Computed values

formula; space group; case; method; remark; ²⁹Si a_iso [MHz]; anisotropic part b of the silicon-29 hyperfine interaction (where A∥ = a + 2b) [MHz]
α-quartz SiO2; -; Al_Si–C_Si, charge +1, spin 1, about C1 symmetry, nucleus: Si with 4 O at 1.59 to 1.68 Å, 4.41 Å from the atom with the most spin; r²SCAN on HSE06 geometries; the isotropic part lacks core polarization; 12.5; 0.26
β-Si3N4; -; C_Si–V_N, charge -2, spin 1/2, on the N site with 3 Si at a mean 1.74 Å, about C1 symmetry, nucleus: Si with 4 N at 1.73 to 1.76 Å, 2.9 Å from the atom with the most spin; DD-PBE0 on HSE06 geometries; the isotropic part lacks core polarization; -22.9; -2.27
4H-SiC; -; V_C–V_Si, 4H polytype, charge -3, spin 1/2, on the hexagonal site of C and the quasi-cubic site of Si, about Cs symmetry, nucleus: Si with 4 C at 1.87 to 1.90 Å, 6.2 Å from the atom with the most spin, mean of 2 alike; DD-PBE0 on HSE06 geometries; the isotropic part lacks core polarization; -17.1; -1.22
diamond cubic Si; Fd-3m; In on Si's site next to interstitial Si, charge 0, spin 1/2, about Cs symmetry, nucleus: Si with 3 Si at 2.34 to 2.35 Å and 1 In at 2.59 Å, 2.94 Å from the atom with the most spin; r²SCAN on HSE06 geometries; "probably depends on the cell's size; the isotropic part lacks core polarization"; -32.8; -2.80
zinc-blende SiGe; F-43m; interstitial Si, an ordered alloy, charge -1, spin 1/2, about C1 symmetry, nucleus: Si with 4 Si at 2.35 to 2.46 Å and 1 Ge at 2.53 Å, part of the defect, 2.53 Å from the atom with the most spin; PBEsol on HSE06 geometries; "the state is in doubt; probably depends on the cell's size; the isotropic part lacks core polarization"; 10.5; 0.44
Si2N2O; Cmc21; N on O's site next to a vacancy of O, charge 0, spin 1/2, about Cs symmetry, nucleus: Si with 4 N at 1.69 to 1.73 Å, 1.69 Å from the atom with the most spin, mean of 2 alike; PBEsol on HSE06 geometries; the isotropic part lacks core polarization; 25.0; -1.10